Computed values

crystal & space group & experiment & functional & result \\
\hline
Na2SnTeO6 & P21/c & - & r2SCAN meta-GGA & DOS effective mass of electrons m$_{de}$ 0.49 m₀; minimum directional electron effective mass 0.46 m₀; largest principal value of the conduction-band effective mass tensor 0.55 m₀; CB to CB+1 separation ΔE at the CBM k-point 2.73 eV; DOS effective mass m$_{d}$* for holes 7.76 m₀; effective hole mass m$_{h}$* along the direction of smallest mass 3.43 m₀ \\
BiBr$_6$Cs$_2$Na & Fm$\bar{3}$m, no. 225 & - & r2SCAN+rVV10 & DOS effective mass of electrons m$_{de}$ 1.22 m₀; minimum directional electron effective mass 0.47 m₀; largest principal value of the conduction-band effective mass tensor 0.47 m₀; CB to CB+1 separation ΔE at the CBM k-point 1.19 eV; DOS effective mass m$_{d}$* for holes 7.50 m₀; effective hole mass m$_{h}$* along the direction of smallest mass 2.35 m₀ \\
trigonal RaCd$_{2}$As$_{2}$ & #164 & - & r2SCAN+rVV10 & DOS effective mass of electrons m$_{de}$ 0.06 m₀; minimum directional electron effective mass 0.06 m₀; largest principal value of the conduction-band effective mass tensor 0.07 m₀; CB to CB+1 separation ΔE at the CBM k-point 0.20 eV; DOS effective mass m$_{d}$* for holes 0.47 m₀; effective hole mass m$_{h}$* along the direction of smallest mass 0.10 m₀ \\
orthorhombic Na$_{4}$CuAuSb$_{2}$ & #58 & - & r2SCAN+rVV10 & DOS effective mass of electrons m$_{de}$ 0.46 m₀; minimum directional electron effective mass 0.23 m₀; largest principal value of the conduction-band effective mass tensor 0.59 m₀; CB to CB+1 separation ΔE at the CBM k-point 0.05 eV; DOS effective mass m$_{d}$* for holes 0.64 m₀; effective hole mass m$_{h}$* along the direction of smallest mass 0.30 m₀ \\
FeOCl-type TiNBr & - & - & r2SCAN+rVV10 & DOS effective mass of electrons m$_{de}$ 1.27 m₀; minimum directional electron effective mass 0.23 m₀; CB to CB+1 separation ΔE at the CBM k-point 1.37 eV; DOS effective mass m$_{d}$* for holes 1.16 m₀; effective hole mass m$_{h}$* along the direction of smallest mass 0.21 m₀; VB1–VB2 splitting at the VBM 0.21 eV \\
tetragonal Bi$_{5}$O$_{4}$S$_{2}$Cl$_{3}$ & #107 & - & r2SCAN+rVV10 & DOS effective mass of electrons m$_{de}$ 0.93 m₀; minimum directional electron effective mass 0.18 m₀; CB to CB+1 separation ΔE at the CBM k-point 0.38 eV; DOS effective mass m$_{d}$* for holes 0.66 m₀; effective hole mass m$_{h}$* along the direction of smallest mass 0.11 m₀; VB1–VB2 splitting at the VBM 0.73 eV \\
GaPBr & P-3m1 & - & r2SCAN+rVV10 & DOS effective mass of electrons m$_{de}$ 0.69 m₀; minimum directional electron effective mass 0.16 m₀; CB to CB+1 separation ΔE at the CBM k-point 1.47 eV; DOS effective mass m$_{d}$* for holes 1.60 m₀; effective hole mass m$_{h}$* along the direction of smallest mass 0.54 m₀; highest hole effective mass in any crystal direction 2.96 m₀ \\
trigonal SbBr$_{3}$ & #159 & - & r2SCAN+D3 & DOS effective mass of electrons m$_{de}$ 2.062 m₀; minimum directional electron effective mass 0.597 m₀; largest principal value of the conduction-band effective mass tensor 1.405 m₀; CB to CB+1 separation ΔE at the CBM k-point 0.00 eV; DOS effective mass m$_{d}$* for holes 1.173 m₀; effective hole mass m$_{h}$* along the direction of smallest mass 1.243 m₀ \\
trigonal InGaS$_{3}$ & #156 & - & r2SCAN+rVV10 & DOS effective mass of electrons m$_{de}$ 0.22 m₀; minimum directional electron effective mass 0.18 m₀; largest principal value of the conduction-band effective mass tensor 0.34 m₀; CB to CB+1 separation ΔE at the CBM k-point 2.11 eV; DOS effective mass m$_{d}$* for holes 7.39 m₀; effective hole mass m$_{h}$* along the direction of smallest mass 1.35 m₀ \\
tetragonal Cd$_{2}$(SO$_{4}$)S & #122 & - & r2SCAN meta-GGA & DOS effective mass of electrons m$_{de}$ 0.39 m₀; minimum directional electron effective mass 0.34 m₀; largest principal value of the conduction-band effective mass tensor 0.43 m₀; CB to CB+1 separation ΔE at the CBM k-point 2.91 eV; DOS effective mass m$_{d}$* for holes 13.69 m₀; effective hole mass m$_{h}$* along the direction of smallest mass 3.83 m₀ \\
orthorhombic MgTeO$_{4}$ & #65 & - & r2SCAN meta-GGA & DOS effective mass of electrons m$_{de}$ 0.34 m₀; minimum directional electron effective mass 0.27 m₀; largest principal value of the conduction-band effective mass tensor 0.51 m₀; CB to CB+1 separation ΔE at the CBM k-point 2.63 eV; DOS effective mass m$_{d}$* for holes 1.65 m₀; effective hole mass m$_{h}$* along the direction of smallest mass 1.24 m₀ \\
orthorhombic AgFeSe$_{2}$ & #26 & - & r2SCAN meta-GGA & DOS effective mass of electrons m$_{de}$ 6.57 m₀; minimum directional electron effective mass 1.47 m₀; largest principal value of the conduction-band effective mass tensor 16.45 m₀; CB to CB+1 separation ΔE at the CBM k-point 0.00 eV; DOS effective mass m$_{d}$* for holes 1.06 m₀; effective hole mass m$_{h}$* along the direction of smallest mass 0.63 m₀ \\
rhombohedral YCu$_{3}$Te$_{3}$ & #148 & - & r2SCAN+rVV10 & DOS effective mass of electrons m$_{de}$ 1.93 m₀; minimum directional electron effective mass 0.60 m₀; largest principal value of the conduction-band effective mass tensor 0.83 m₀; CB to CB+1 separation ΔE at the CBM k-point 0.35 eV; DOS effective mass m$_{d}$* for holes 0.71 m₀; effective hole mass m$_{h}$* along the direction of smallest mass 0.31 m₀ \\
trigonal Sr$_{2}$AlSbO$_{6}$ & #164 & - & r2SCAN meta-GGA & DOS effective mass of electrons m$_{de}$ 0.41 m₀; minimum directional electron effective mass 0.41 m₀; largest principal value of the conduction-band effective mass tensor 0.46 m₀; CB to CB+1 separation ΔE at the CBM k-point 0.77 eV; DOS effective mass m$_{d}$* for holes 1.52 m₀; effective hole mass m$_{h}$* along the direction of smallest mass 1.23 m₀ \\
cubic HgAl$_{2}$Se$_{4}$ & #227 & - & r2SCAN+rVV10 & DOS effective mass of electrons m$_{de}$ 0.07 m₀; minimum directional electron effective mass 0.08 m₀; largest principal value of the conduction-band effective mass tensor 0.08 m₀; CB to CB+1 separation ΔE at the CBM k-point 0.41 eV; DOS effective mass m$_{d}$* for holes 4.67 m₀; effective hole mass m$_{h}$* along the direction of smallest mass 0.55 m₀ \\
monoclinic PbS & #12 & PbS (Fm-3m): hole mass = 0.1 m_e (approximate); PbS (halite, Fm-3m): electron mass = 0.16 m_e (density-of-states) & r2SCAN meta-GGA & DOS effective mass of electrons m$_{de}$ 0.76 m₀; minimum directional electron effective mass 0.30 m₀; largest principal value of the conduction-band effective mass tensor 0.46 m₀; CB to CB+1 separation ΔE at the CBM k-point 0.26 eV; DOS effective mass m$_{d}$* for holes 0.73 m₀; effective hole mass m$_{h}$* along the direction of smallest mass 0.25 m₀ \\
tetragonal LuOI & #129 & - & r2SCAN meta-GGA & DOS effective mass of electrons m$_{de}$ 4.84 m₀; minimum directional electron effective mass 1.55 m₀; largest principal value of the conduction-band effective mass tensor 4.89 m₀; CB to CB+1 separation ΔE at the CBM k-point 0.00 eV; DOS effective mass m$_{d}$* for holes 3.56 m₀; effective hole mass m$_{h}$* along the direction of smallest mass 0.47 m₀ \\
tetragonal Mg$_{4}$AlPS$_{4}$ & #82 & - & r2SCAN meta-GGA & DOS effective mass of electrons m$_{de}$ 0.69 m₀; minimum directional electron effective mass 0.42 m₀; largest principal value of the conduction-band effective mass tensor 0.46 m₀; CB to CB+1 separation ΔE at the CBM k-point 1.24 eV; DOS effective mass m$_{d}$* for holes 15.69 m₀; effective hole mass m$_{h}$* along the direction of smallest mass 5.90 m₀ \\
monoclinic RbLaPdO$_{3}$ & #12 & - & r2SCAN meta-GGA & DOS effective mass of electrons m$_{de}$ 1.74 m₀; minimum directional electron effective mass 0.18 m₀; largest principal value of the conduction-band effective mass tensor 31.69 m₀; CB to CB+1 separation ΔE at the CBM k-point 0.25 eV; DOS effective mass m$_{d}$* for holes 6.67 m₀; effective hole mass m$_{h}$* along the direction of smallest mass 1.26 m₀ \\
AgIn3Se5 & C222 & - & r2SCAN+rVV10 & DOS effective mass of electrons m$_{de}$ 0.12 m₀; minimum directional electron effective mass 0.11 m₀; largest principal value of the conduction-band effective mass tensor 0.14 m₀; CB to CB+1 separation ΔE at the CBM k-point 1.40 eV; DOS effective mass m$_{d}$* for holes 1.25 m₀; effective hole mass m$_{h}$* along the direction of smallest mass 0.63 m₀ \\
β-ZrNBr & - & - & r2SCAN+D4 & DOS effective mass of electrons m$_{de}$ 2.82 m₀; smallest vertical gap to the next band up among states near the conduction band edge 1.13 eV; minimum directional electron effective mass 0.54 m₀; CB to CB+1 separation ΔE at the CBM k-point 1.18 eV; DOS effective mass m$_{d}$* for holes 1.32 m₀; minimum splitting between the top two valence bands near the VBM 0.74 eV \\
rhombohedral Ge$_{2}$TeI$_{2}$ & #166 & - & r2SCAN meta-GGA & DOS effective mass of electrons m$_{de}$ 2.09 m₀; minimum directional electron effective mass 0.43 m₀; largest principal value of the conduction-band effective mass tensor 3.23 m₀; CB to CB+1 separation ΔE at the CBM k-point 0.00 eV; DOS effective mass m$_{d}$* for holes 0.39 m₀; effective hole mass m$_{h}$* along the direction of smallest mass 0.28 m₀ \\
GeIBr & Pmmn & - & r2SCAN+D4 & DOS effective mass of electrons m$_{de}$ 2.49 m₀; smallest vertical gap to the next band up among states near the conduction band edge 0.00 eV; minimum directional electron effective mass 0.07 m₀; largest principal value of the conduction-band effective mass tensor 13.39 m₀; CB to CB+1 separation ΔE at the CBM k-point 0.00 eV; DOS effective mass m$_{d}$* for holes 1.41 m₀ \\
hexagonal AuScO$_{2}$ & #194 & - & r2SCAN meta-GGA & DOS effective mass of electrons m$_{de}$ 1.11 m₀; minimum directional electron effective mass 0.34 m₀; largest principal value of the conduction-band effective mass tensor 1.56 m₀; CB to CB+1 separation ΔE at the CBM k-point 1.27 eV; DOS effective mass m$_{d}$* for holes 3.43 m₀; effective hole mass m$_{h}$* along the direction of smallest mass 0.51 m₀ \\
hexagonal CaGa$_{2}$P$_{2}$ & #194 & - & r2SCAN+rVV10 & DOS effective mass of electrons m$_{de}$ 1.43 m₀; minimum directional electron effective mass 0.25 m₀; largest principal value of the conduction-band effective mass tensor 1.59 m₀; CB to CB+1 separation ΔE at the CBM k-point 0.12 eV; DOS effective mass m$_{d}$* for holes 0.23 m₀; effective hole mass m$_{h}$* along the direction of smallest mass 0.10 m₀ \\
MgBeTe2 & I-42d & - & r2SCAN+rVV10 & DOS effective mass of electrons m$_{de}$ 0.38 m₀; minimum directional electron effective mass 0.33 m₀; largest principal value of the conduction-band effective mass tensor 0.54 m₀; CB to CB+1 separation ΔE at the CBM k-point 0.82 eV; DOS effective mass m$_{d}$* for holes 1.04 m₀; effective hole mass m$_{h}$* along the direction of smallest mass 0.61 m₀ \\
triclinic MoTe$_{4}$I & #2 & - & r2SCAN meta-GGA & DOS effective mass of electrons m$_{de}$ 0.81 m₀; minimum directional electron effective mass 0.19 m₀; largest principal value of the conduction-band effective mass tensor 1.00 m₀; CB to CB+1 separation ΔE at the CBM k-point 0.88 eV; DOS effective mass m$_{d}$* for holes 1.35 m₀; effective hole mass m$_{h}$* along the direction of smallest mass 0.34 m₀ \\
CdSb2S3Br2 & P21/m & - & r2SCAN+D4 & DOS effective mass of electrons m$_{de}$ 0.93 m₀; smallest vertical gap to the next band up among states near the conduction band edge 0.43 eV; minimum directional electron effective mass 0.31 m₀; largest principal value of the conduction-band effective mass tensor 27.38 m₀; CB to CB+1 separation ΔE at the CBM k-point 0.57 eV; DOS effective mass m$_{d}$* for holes 1.45 m₀ \\
cubic SrPdCl$_{6}$ & #216 & - & r2SCAN+rVV10 & DOS effective mass of electrons m$_{de}$ 1.07 m₀; minimum directional electron effective mass 0.54 m₀; largest principal value of the conduction-band effective mass tensor 0.54 m₀; CB to CB+1 separation ΔE at the CBM k-point 1.29 eV; DOS effective mass m$_{d}$* for holes 6.56 m₀; effective hole mass m$_{h}$* along the direction of smallest mass 1.74 m₀ \\
K3VO4 & I-42m & - & r2SCAN meta-GGA & DOS effective mass of electrons m$_{de}$ 2.59 m₀; minimum directional electron effective mass 2.46 m₀; largest principal value of the conduction-band effective mass tensor 3.65 m₀; CB to CB+1 separation ΔE at the CBM k-point 0.22 eV; DOS effective mass m$_{d}$* for holes 11.30 m₀; effective hole mass m$_{h}$* along the direction of smallest mass 3.54 m₀ \\
tetragonal LiMnSb & #129 & - & r2SCAN meta-GGA & DOS effective mass of electrons m$_{de}$ 1.29 m₀; minimum directional electron effective mass 0.60 m₀; largest principal value of the conduction-band effective mass tensor 0.97 m₀; CB to CB+1 separation ΔE at the CBM k-point 0.00 eV; DOS effective mass m$_{d}$* for holes 1.72 m₀; effective hole mass m$_{h}$* along the direction of smallest mass 0.66 m₀ \\
hexagonal LiNbO$_{2}$ & #194 & - & r2SCAN meta-GGA & DOS effective mass of electrons m$_{de}$ 5.52 m₀; minimum directional electron effective mass 2.08 m₀; largest principal value of the conduction-band effective mass tensor 6.85 m₀; CB to CB+1 separation ΔE at the CBM k-point 0.00 eV; DOS effective mass m$_{d}$* for holes 0.81 m₀; effective hole mass m$_{h}$* along the direction of smallest mass 0.54 m₀ \\